crystal  symmetry  case  functional  electron affinity [eV]
HfO₆Pt₂  P-31m  (10-11) surface, 12.5 Å thick layer  DFT-r2SCAN  5.67